Calculated properties

Task: estimate the DFT-r2SCAN result for Nb2O5 [P212121, No. 19].
Answer: a-axis hole mass mh,a 2.1 m₀, mh* along b 7.9 m₀ and hole eff. mass (c direction) 9.5 m₀

Q: What does r2SCAN+U give for CoBa2Si2O7 [C2/c, No. 15]?
A: The m* of holes at 27° from the c-axis is 19 m₀ and the mh* (27° from a*) is 37 m₀.

Q: What does DFT-r2SCAN give for SnCaGe2O6 [C2/c, No. 15]?
A: The m* of holes at 4° from the c-axis is 1.1 m₀, the mh* along b is 1.1 m₀ and the mh* (4° from a*) is 2.3 m₀.

Q: What does r2SCAN+rVV10 give for K3RbBr4 [Cmmm, No. 65]?
A: The hole eff. mass (c direction) is 2.9 m₀, the a-axis hole mass mh,a is 3.0 m₀ and the mh* along b is 3.2 m₀.

Task: estimate the r2SCAN+rVV10 result for BiAcCs2Se4 [P2/m, No. 10].
Answer: mh* (3° from a) 0.41 m₀, mh* along b 2.4 m₀ and hole effective mass at 3° from the normal to the ab plane 2.4 m₀

Q: What does DFT-r2SCAN give for FeBa3N3 [P63/m, No. 176]?
A: The valence-band hole effective mass within the ab plane is 0.18 m₀ and the hole eff. mass (c direction) is 0.59 m₀.

Task: estimate the r2SCAN+rVV10 result for C18H18ClN3O4 [P1, No. 1].
Answer: mh* (2° from a) 6.3 m₀

Q: What does r2SCAN+U give for MoMnLaCaO6 [Pc, No. 7]?
A: The mh* along b is 2.0 m₀, the a-axis hole mass mh,a is 2.1 m₀ and the hole effective mass mh* normal to the (001) plane is 14 m₀.

Task: estimate the r2SCAN+rVV10 result for LiCsTeBr6 [P312, No. 149].
Answer: valence-band hole effective mass within the ab plane 11 m₀ and hole eff. mass (c direction) 25 m₀

Task: estimate the r2SCAN+U result for Mn2HPO3F2 [Pnma, No. 62].
Answer: hole eff. mass (c direction) 14 m₀, mh* along b 25 m₀ and a-axis hole mass mh,a 34 m₀

Q: What does r2SCAN+rVV10 give for Np2InK3S6 [C2/m, No. 12]?
A: The a-axis hole mass mh,a is 1.4 m₀, the mh* along b is 1.4 m₀ and the hole effective mass mh* normal to the (001) plane is 18 m₀.

Task: estimate the DFT-r2SCAN result for PuCa3N4 [C2/m, No. 12].
Answer: mh* along b 0.52 m₀ and mh* at 8° from [10−1] 42 m₀

Task: estimate the DFT-r2SCAN result for CuLaO3 [P4/mbm, No. 127].
Answer: valence-band hole effective mass within the ab plane 0.60 m₀ and hole eff. mass (c direction) 0.51 m₀

Task: estimate the r2SCAN+rVV10 result for MgFrSb [P4/nmm, No. 129].
Answer: valence-band hole effective mass within the ab plane 0.46 m₀ and hole eff. mass (c direction) 4.3 m₀

Q: What does r2SCAN+U give for MoMn2CaRa4O12 [R3m, No. 160]?
A: The valence-band hole effective mass within the ab plane is 17 m₀.

Q: What does r2SCAN+U give for SnMn2CeO6 [R3, No. 146]?
A: The valence-band hole effective mass within the ab plane is 7.3 m₀ and the hole eff. mass (c direction) is 8.2 m₀.

Q: What does DFT-r2SCAN give for BaCsF3 [C2/c, No. 15]?
A: The m*h (∥ [10−1]) is 1.9 m₀, the mh* along b is 5.7 m₀ and the m*h (∥ [101]) is 5.9 m₀.

Task: estimate the DFT-r2SCAN result for PuLaN3 [P-1, No. 2].
Answer: m* of holes at 5° from the c-axis 2.0 m₀, mh* at 15° from [11−1] 3.2 m₀ and mh* at 13° from [1−10] 4.1 m₀

Task: estimate the DFT-r2SCAN result for SrCaZnN2 [I4mm].
Answer: valence-band hole effective mass within the ab plane 0.74 m₀ and hole eff. mass (c direction) 17 m₀

Task: estimate the DFT-r2SCAN result for AuPtF6 [C2/c, No. 15].
Answer: mh* at 2° from [10−1] 1.5 m₀, mh* at 4° from [101] 9.5 m₀ and mh* along b 18 m₀

Task: estimate the r2SCAN+rVV10 result for CuLaCaTeS2 [Cmcm, No. 63].
Answer: a-axis hole mass mh,a 0.23 m₀, hole eff. mass (c direction) 2.1 m₀ and mh* along b 4.7 m₀

Q: What does DFT-r2SCAN give for SrBON [P21/c, No. 14]?
A: The mh* (19° from a*) is 3.8 m₀, the m* of holes at 19° from the c-axis is 16 m₀ and the mh* along b is 21 m₀.

Q: What does r2SCAN+rVV10 give for C16H16FNO3 [P21, No. 4]?
A: The mh* at 9° from [10−1] is 6.4 m₀ and the mh* along b is 13 m₀.

Q: What does r2SCAN+rVV10 give for CaSb2O4 [C2/m, No. 12]?
A: The mh* along b is 0.72 m₀, the hole effective mass at 8° from the normal to the ab plane is 2.0 m₀ and the mh* (8° from a) is 4.1 m₀.